Crystal & System & Theory & Minimum Mg-Rh internuclear distance [Å] & Bader charge on the magnesium solute [e] & Expansion normal to the boundary relative to the clean boundary [Å] \\
\hline
Mg at the Σ9 (114)[1-10] symmetric tilt grain boundary in fcc Rh & substituting for Rh, 0.82 solute atoms per nm² & DFT-r2SCAN & 2.71 & 1.62 & 0.02 \\